r²SCAN+rVV10 run on amorphous Al67Si16Ba12Sr5 oxide (remark: a learned potential made the glass) finished: harmonic vibrational heat capacity per unit mass at 500 K = 0.773 J g⁻¹ K⁻¹, harmonic vibrational heat capacity per unit mass at 600 K = 0.813 J g⁻¹ K⁻¹
HSE run on La40O60 glass, interstitial O (O(i)), mean over sites (remark: this method missed its lab check; a learned potential made the glass) finished: +1 → 0 charge transition level above the valence band top, atoms fixed in the relaxed structure of charge state +1 = 2.51 eV, EC − Et, vertical transition +1 → 0 = 2.25 eV, -1 → -2 charge transition level above the valence band top, atoms fixed in the relaxed structure of charge state -1 = 2.83 eV, EC − Et, vertical transition -1 → -2 = 1.90 eV
r²SCAN run on Nb2O5-HfO2 glass (molar ratio 50.4:49.6) (remark: a learned potential made the glass) finished: static dielectric constant = 20.430
r²SCAN+rVV10 run on B45N45C10 glass (mass density 1.925 g cm⁻³) (remark: a learned potential made the glass) finished: cell pressure = -1.5 GPa
r²SCAN run on O66.67Si33.33 glass, Si antisite on the O site (Si(O)), mean over sites, Fermi level at the valence band's top, against Si and O2 molecules (remark: the same calculation in HSE06 failed its lab check; a learned potential made the glass) finished: ΔHf of the defect, charge state +2 = 3.35 eV, ΔHf of the defect, charge state +1 = 5.15 eV, ΔHf of the defect, charge state 0 = 7.96 eV, ΔHf of the defect, charge state -1 = 13.01 eV, ΔHf of the defect, charge state -2 = 19.16 eV
r²SCAN+rVV10 run on Si0.84Al0.16O0.61N0.87 glass (remark: a learned potential made the glass; this method failed its lab check; its conductivities tend to be low) finished: Allen-Feldman thermal conductivity at 300 K = 1.27 W m⁻¹ K⁻¹, α(300 K) = 0.614 mm²/s
r²SCAN+rVV10 run on Si0.63Al0.37O1.34N0.31 glass (remark: a learned potential made the glass; this method failed its lab check; its conductivities tend to be low) finished: Allen-Feldman thermal conductivity at 300 K = 1.08 W m⁻¹ K⁻¹, α(300 K) = 0.544 mm²/s
r²SCAN+rVV10 run on amorphous Si54K30Na16 oxide (remark: a learned potential made the glass; the cells have voids; this method failed its lab check; its conductivities tend to be low) finished: Allen-Feldman thermal conductivity at 100 K = 0.362 W m⁻¹ K⁻¹, Allen-Feldman thermal conductivity at 150 K = 0.458 W m⁻¹ K⁻¹, Allen-Feldman thermal conductivity at 200 K = 0.520 W m⁻¹ K⁻¹, Allen-Feldman thermal conductivity at 250 K = 0.564 W m⁻¹ K⁻¹, Allen-Feldman thermal conductivity at 400 K = 0.643 W m⁻¹ K⁻¹, Allen-Feldman thermal conductivity at 500 K = 0.673 W m⁻¹ K⁻¹
r²SCAN+rVV10 run on (TeO2)0.7(WO3)0.19(Na2O)0.07(Nb2O5)0.04 glass (remark: a learned potential made the glass) finished: harmonic vibrational heat capacity per unit mass at 500 K = 0.438 J g⁻¹ K⁻¹, harmonic vibrational heat capacity per unit mass at 600 K = 0.452 J g⁻¹ K⁻¹
r²SCAN run on As30Ge20Se50 glass, electrons trapped by the film itself, mean over sites (remark: the same calculation in HSE06 missed its lab check; a learned potential made the glass) finished: acceptor ionization energy (0/-) = 0.94 eV, (-/2-) CTL above the VBM = 0.88 eV, (0/2-) CTL above the VBM = 0.91 eV
r²SCAN with HSE06's shift run on SiO2-CaO glass (molar ratio 61:39) (remark: a learned potential made the glass) finished: calculated band gap energy by the Tauc method = 6.564 eV, refractive index at a wavelength of 633 nm = 1.612
r²SCAN+rVV10 run on As39Te28Ge18Se15 glass (remark: a learned potential made the glass) finished: volumetric mass density = 4.980 g/cc, Young modulus = 23.468 GPa, ⟨CN⟩ = 2.773, average bond length = 2.535 angstrom, ΔEf = 0.028 eV atom⁻¹
r²SCAN+rVV10 run on Te66Si34 glass (remark: a learned potential made the glass) finished: harmonic vibrational heat capacity per unit mass at 100 K = 0.173 J g⁻¹ K⁻¹, harmonic vibrational heat capacity per unit mass at 150 K = 0.206 J g⁻¹ K⁻¹, harmonic vibrational heat capacity per unit mass at 200 K = 0.225 J g⁻¹ K⁻¹, harmonic vibrational heat capacity per unit mass at 250 K = 0.238 J g⁻¹ K⁻¹, harmonic vibrational heat capacity per unit mass at 300 K = 0.245 J g⁻¹ K⁻¹, harmonic vibrational heat capacity per unit mass at 400 K = 0.254 J g⁻¹ K⁻¹
r²SCAN run on Si0.54Al0.46O1.49N0.18 glass (remark: a learned potential made the glass) finished: static dielectric constant = 6.161
r²SCAN+rVV10 run on SiO1.45N0.36 glass (remark: a learned potential made the glass) finished: ion-clamped dielectric constant = 2.59, static dielectric constant = 4.91
r²SCAN run on Se44Ge31Te25 glass (remark: a learned potential made the glass) finished: static dielectric constant = 13.728